Simulation summary

* La2InGe (Fm-3m): PBEsol V/N 27 Å3/atom
* Hg3CdS4 (R3m), at 0.5 GPa: HSE06 V/N 26 Å3/atom
* GaPt2Ti (P6_3/mmc): HSE06 V/N 16 Å3/atom
* CSi3 (P-6m2): r²SCAN V/N 15 Å3/atom
* InTlH2S2 (P-1): LDA V/N 21 Å3/atom
* GaAlIn2S2Te2 (Pm): PBEsol V/N 25 Å3/atom
* LaYCu2O4 (P-6m2), 2 + 2 superlattice: PBEsol V/N 16 Å3/atom
* CuCdPt2 (P4mm): PBEsol V/N 15 Å3/atom